| formula | space group | method | p-type doping limit above the valence-band top [eV] | n-type doping limit below the conduction-band bottom [eV] |
|---|---|---|---|---|
| Cu3PSe3S | Pmn21 | the study of doping limits (r2SCAN, against HSE06's band edges) | -0.96 | 0.69 |
| cubic CuSc₅O₈ | F4̄3m | the study of doping limits (r2SCAN, against HSE06's band edges) | 0.15 | 2.02 |